First-principles data

[DFT (r2SCAN)] MgHfO3 (Pnma): magnitude of the Hf quadrupole coupling constant = 1433 MHz, highest-frequency Hf NQR line = 306 MHz
[DFT (r2SCAN)] Pd5TiGe (P4/mmm): magnitude of the Ge quadrupole coupling constant = 1.84 MHz, highest-frequency Ge NQR line = 0.306 MHz
[DFT (r2SCAN)] Sr2Pt4ZnAl3 (P-4m2): magnitude of the Zn quadrupole coupling constant = 10.1 MHz, highest-frequency Zn NQR line = 3.03 MHz
[DFT (r2SCAN)] Au4HfCa (P4/mmm): magnitude of the Hf quadrupole coupling constant = 408 MHz, highest-frequency Hf NQR line = 87.5 MHz
[r²SCAN+rVV10] CdRb2Cs2As2 (R-3m): magnitude of the As quadrupole coupling constant = 76.7 MHz, highest-frequency As NQR line = 38.3 MHz
[DFT (r2SCAN)] SnRh3B (R-3m): magnitude of the B quadrupole coupling constant = 0.564 MHz, highest-frequency B NQR line = 0.282 MHz
[r²SCAN+rVV10] C16H12Cl2CoN8 (P-1): magnitude of the Cl quadrupole coupling constant = 71.2 MHz, highest-frequency Cl NQR line = 35.6 MHz
[r²SCAN+rVV10] Sr2NiGe (R3m): magnitude of the Ge quadrupole coupling constant = 18.7 MHz, highest-frequency Ge NQR line = 3.12 MHz
[r²SCAN+rVV10] Cs4H2BrCl (P2/m): magnitude of the Cl quadrupole coupling constant = 1.20 MHz, highest-frequency Cl NQR line = 0.608 MHz
[r²SCAN+rVV10] K2TeI4Cl2 (C2/m): magnitude of the Cl quadrupole coupling constant = 33.4 MHz, highest-frequency Cl NQR line = 16.7 MHz
[DFT (r2SCAN)] Sc3CoNi2 (P4/mmm): magnitude of the Ni quadrupole coupling constant = 1.44 MHz, highest-frequency Ni NQR line = 0.718 MHz
[DFT (r2SCAN)] ZnIrSr (Imma): magnitude of the Zn quadrupole coupling constant = 25.7 MHz, highest-frequency Zn NQR line = 6.87 MHz
[DFT (r2SCAN)] DyTiGe (P4/nmm): magnitude of the Ge quadrupole coupling constant = 6.78 MHz, highest-frequency Ge NQR line = 1.13 MHz
[DFT (r2SCAN)] Co3La2Si (R-3m): magnitude of the Co quadrupole coupling constant = 39.7 MHz, highest-frequency Co NQR line = 8.25 MHz, Si-site Vzz = -0.34 ×10²¹ V/m², silicon electric field gradient (EFG) asymmetry parameter = 0.57
[r²SCAN+rVV10] C12H12Br2CuN2 (C2/c): magnitude of the Cu quadrupole coupling constant = 54.3 MHz, highest-frequency Cu NQR line = 27.2 MHz, Br-site Vzz = 26.4 ×10²¹ V/m², bromine electric field gradient (EFG) asymmetry parameter = 0.33, magnitude of the Br quadrupole coupling constant = 197 MHz, highest-frequency Br NQR line = 100 MHz
[DFT (r2SCAN)] GaAu3Ba2Ge4 (P-4m2): magnitude of the Ga quadrupole coupling constant = 21.5 MHz, highest-frequency Ga NQR line = 10.8 MHz